DFT results

RPBE//r2SCAN+rVV10 run on (101) surface of α-cristobalite SiO₂ with a single-silanol density of 4.9 nm⁻², etch step (*O)3Si(NH2) + H2O(g) → (*O)3Si(OH) + NH3(g) (H2O replacing NH2), 1.63 nm² supercell (remark: not checked against measurements) finished: binding energy of the reactant to the surface (negative if bound) = -0.43 eV, energy of the separated products relative to the separated reactants = -0.40 eV, energy of the separated products relative to the separated reactants for the best site found = -0.41 eV, relative energy of the adsorbed product state (separated reactants = 0) = -0.38 eV, desorption energy of the gas-phase product = -0.02 eV
r2SCAN+rVV10 run on dimer-reconstructed Si(100)-(2×1) surface with each dimer atom capped by one F, etch step F2(g) → F (on a further Si) + F (on its neighbour Ge and a further Si), with the surface's Ge-Si parted (the first reaction of F2 near the Si-Ge back bond of (*Ge)2SiF2; once the site has reacted with 1 F2; Ge in place of two of the site's Si neighbours), surface unit cell of 1.18 nm² (remark: not checked against measurements) finished: initial-state adsorption energy E_ads (negative values indicate binding) = -0.18 eV, energy of the product relative to the separated reactants = -5.73 eV
HSE06-D3(BJ)//r2SCAN+rVV10 with a CCSD(T) cluster correction run on H-covered Ge(111) with one adatom bound to each topmost Ge, etch step (*Ge)SiH2F + H2O(g) → *GeH + SiH2F(OH)(g) (H2O breaking the last Si-Ge back bond), 1.25 nm² supercell (remark: not checked against measurements) finished: binding energy of the reactant to the surface (negative if bound) = -0.23 eV, energy of the separated products relative to the separated reactants = -0.71 eV, relative energy of the adsorbed product state (separated reactants = 0) = -0.95 eV, desorption energy of the gas-phase product = 0.24 eV
RPBE//r2SCAN+rVV10 run on clean Si-terminated Ge(001)-(2×1), reaction GeH4(g) → GeH3* + H* (dissociative adsorption) at the two atoms of one dimer (bare Si and bare Si), surface cell area 2.56 nm² (remark: not checked against measurements) finished: binding energy before reaction (negative if bound) = 0.11 eV, E(product) − E(separated reactants) = -1.76 eV
RPBE//r2SCAN+rVV10 run on InP(110) (clean surface), reaction H2O(g) → OH* + H* (dissociative adsorption; OH goes to the In atom and H to the P atom) at two top atoms that surface each other across a trough (bare In and bare P), 1.47 nm² surface cell (remark: not checked against measurements) finished: initial-state adsorption energy ΔE_ads (negative if energetically favourable) = -0.48 eV, E(product) − E(separated reactants) = 0.17 eV
RPBE//r2SCAN+rVV10 run on GaF3(01-12) at its fivefold site, ligand transfer F* + AlCl(CH3)2 → Cl* + AlF(CH3)2, which hands Cl to a top Ga atom (originally bonded to 5 F), 2.01 nm² cell (remark: not checked against measurements) finished: initial-state adsorption energy E_ads (negative values indicate binding) = -1.06 eV
r2SCAN+rVV10 run on amorphous InGaZnO₄ with 6.9×10¹⁴ OH/cm², reaction O-GaEt2* + H2O → O-GaEt(OH)* + C2H6 (co-reactant's ligand exchange; following O-H* + GaEt3 → O-GaEt2* + C2H6; the grafted Ga is bonded to two O of the surface), surface cell area 1.16 nm² (remark: not checked against measurements; one patch of a glass that a learned potential made; other bonds change too) finished: binding energy before reaction (negative if bound) = -0.89 eV
HSE06-D3(BJ)//r2SCAN+rVV10 run on beta-Si₃N₄ (0001) surface bearing 6.0 NH₂ and 6.0 NH per nm², etch step (*N)2(*NH)Si(NH2) + H2O(g) → (*N)2(*NH)Si(OH) + NH3(g) (H2O replacing NH2), surface unit cell of 1.50 nm² (remark: not checked against measurements) finished: initial-state adsorption energy E_ads (negative values indicate binding) = -0.41 eV, net reaction energy including product desorption, relative to the separated reactants = -0.67 eV, reaction energy with products still adsorbed, relative to the separated reactants = -0.92 eV, E_des of the gaseous product = 0.25 eV
r2SCAN+rVV10 run on am-Al₂O₃ with 7.2 F per nm² of surface, ligand transfer F* + SiCl3(CH3) → Cl* + SiFCl2(CH3), which hands Cl to a top Al atom (originally bonded to 2 O and 2 F), surface unit cell of 1.11 nm² (remark: not checked against measurements; one patch of a glass that a learned potential made; the surface is metastable, as it has a lower form) finished: initial-state adsorption energy E_ads (negative values indicate binding) = -0.70 eV, net reaction energy including product desorption, relative to the separated reactants = -0.29 eV, reaction energy with products still adsorbed, relative to the separated reactants = -0.77 eV, E_des of the gaseous product = 0.49 eV
HSE06-D3(BJ)//r2SCAN+rVV10 run on H-covered Si0.75Ge0.25(001)-2×1, strained to the lattice of Si (−1.0%), reaction GeH4(g) + H* → GeH3* + H2(g) (exchange with a surface group; the molecule's Ge atom gives one of its own H atoms to the leaving group, and takes the surface's) at a surface Si atom, 2.36 nm² cell (remark: not checked against measurements; one random arrangement of the alloy) finished: binding energy before reaction (negative if bound) = -0.31 eV
rev-vdW-DF2//r2SCAN+rVV10 run on clean Cu₂O(111), reaction HfCl4 → HfCl3* + Cl* (dissociative adsorption), surface cell area 1.24 nm² (remark: not checked against measurements; the reference surface relaxed to a lower form) finished: binding energy before reaction (negative if bound) = -2.70 eV, E(product) − E(separated reactants) = -2.73 eV
RPBE//r2SCAN+rVV10 run on otherwise H-covered 4H-SiC(0001) with bilayer steps, reaction SiCl3CH3(g) → SiCl2CH3* + Cl* (dissociative adsorption) at two neighbouring atoms of a step's edge (bare C and bare C), 2.62 nm² cell (remark: not checked against measurements) finished: binding energy before reaction (negative if bound) = 0.24 eV, E(product) − E(separated reactants) = 0.35 eV
RPBE//r2SCAN+rVV10 run on amorphous AlOF, ligand transfer F* + AlCl(CH3)2 → Cl* + AlF(CH3)2, which hands Cl to a top Al atom (originally bonded to 4 F and 2 O), surface unit cell of 1.39 nm² (remark: not checked against measurements; one site of one small amorphous model; the starting site has a lower form) finished: initial-state adsorption energy E_ads (negative values indicate binding) = -0.41 eV, net reaction energy including product desorption, relative to the separated reactants = 0.50 eV, reaction energy with products still adsorbed, relative to the separated reactants = -0.29 eV, E_des of the gaseous product = 0.80 eV, energy change of reaction at infinite separation of reactants and products, using the lowest-energy form of the surface found = 0.22 eV
ωB97M-V//r2SCAN+rVV10 run on m-HfO₂(-111) surface with mixed hydroxylation, 2.3 bridging and 2.3 terminal OH per nm², reaction O-H* + Ta(NtBu)(NEt2)3 → O-Ta(NtBu)(NEt2)2* + HNEt2 (first ligand exchange), surface cell area 1.31 nm² (remark: not checked against measurements) finished: binding energy before reaction (negative if bound) = -1.99 eV, overall reaction energy, from separated reactants to separated products = -0.64 eV, overall reaction energy at the best site found, separated reactants to separated products = -2.89 eV, energy change from separated reactants to products still adsorbed on the surface = -1.93 eV, product desorption energy = 1.28 eV
rev-vdW-DF2//r2SCAN+rVV10 run on hydroxylated beta-Ga₂O₃ (010) surface with 5.8 terminal and 5.8 bridging OH groups per square nanometre, reaction O-ZnEt* + H2O → O-Zn(OH)* + C2H6 (co-reactant's ligand exchange; following O-H* + ZnEt2 → O-ZnEt* + C2H6; the grafted Zn is bonded to one O and two OH of the surface), surface cell area 1.37 nm² (remark: not checked against measurements) finished: binding energy before reaction (negative if bound) = -0.74 eV, overall reaction energy, from separated reactants to separated products = -0.99 eV, overall reaction energy at the best site found, separated reactants to separated products = -1.10 eV, energy change from separated reactants to products still adsorbed on the surface = -1.14 eV, product desorption energy = 0.15 eV
r2SCAN+rVV10 run on NH₂- and H-covered AlN(10-10), each outermost Al bearing one NH₂ and each outermost N one H, reaction N-AlEt2* + N2H4 → N-AlEt(NHNH2)* + C2H6 (co-reactant's ligand exchange; following N-H* + AlEt3 → N-AlEt2* + C2H6; the grafted Al is bonded to one N and one NH2 of the surface), surface cell area 0.93 nm² (remark: not checked against measurements) finished: binding energy before reaction (negative if bound) = -0.54 eV, overall reaction energy, from separated reactants to separated products = -0.98 eV, overall reaction energy at the best site found, separated reactants to separated products = -1.30 eV, energy change from separated reactants to products still adsorbed on the surface = -1.16 eV, product desorption energy = 0.18 eV
rev-vdW-DF2//r2SCAN+rVV10 run on bare Au(111), reaction MoCl5 → MoCl4* + Cl* (dissociative adsorption), 1.16 nm² cell (remark: not checked against measurements) finished: binding energy before reaction (negative if bound) = -1.08 eV, E(product) − E(separated reactants) = -0.77 eV, energy of the product at the best site found, relative to the separated reactants = -0.82 eV